{"formula": "thermal ALD of TiSi2 on Si-terminated C49-TiSi2(021) (axes a < c < b) from TiBr4, then SiH4, then H2", "case": "doses: 10 Pa for 2 s then 100 Pa for 10 s then 100 Pa for 10 s, with 5 s purges", "xc": "a mean-field microkinetic model on r2SCAN+rVV10//rev-vdW-DF2 (worse than guessing on published processes)", "remark": "this model missed its lab check; some by-products' volatility is assumed; no growth of TiSi2; that may be false, as this functional puts deposition too far uphill", "net Si loading per cycle at T = 200 °C [atoms/nm²]": 0.00, "net Ti loading per cycle at T = 200 °C [atoms/nm²]": 0.00, "net Si loading per cycle at T = 300 °C [atoms/nm²]": 0.29, "net Ti loading per cycle at T = 300 °C [atoms/nm²]": 0.15}
{"formula": "thermal ALD process for TaSi2 with TaF5 as the first precursor and SiH3CH3 as the second reactant on Si-terminated TaSi2(10-12)", "case": "doses: 10 Pa for 2 s then 100 Pa for 10 s, with 5 s purges", "xc": "a mean-field microkinetic model on rev-vdW-DF2 (worse than guessing on published processes)", "remark": "this model missed its lab check; some by-products' volatility is assumed; saturation is unsure, as dense layers rebuild the surface; no growth of TaSi2, with solid TaC favoured; that may be false, as this functional puts deposition too far uphill", "net Si loading per cycle at T = 100 °C [atoms/nm²]": 0.00, "net Ta loading per cycle at T = 100 °C [atoms/nm²]": 0.00}
{"formula": "thermal ALD of WSi2 on Si-terminated tetragonal WSi2(112) from WOF4, then SiCl4, then H2", "case": "doses: 10 Pa for 2 s then 100 Pa for 10 s then 100 Pa for 10 s, with 5 s purges", "xc": "a mean-field microkinetic model on r2SCAN+rVV10//rev-vdW-DF2 (worse than guessing on published processes)", "remark": "this model missed its lab check; some by-products' volatility is assumed; saturation is unsure, as dense layers rebuild the surface; no growth of WSi2, with solid SiO2 favoured; that may be false, as this functional puts deposition too far uphill", "net Si loading per cycle at T = 100 °C [atoms/nm²]": 0.00, "net W loading per cycle at T = 100 °C [atoms/nm²]": 0.00}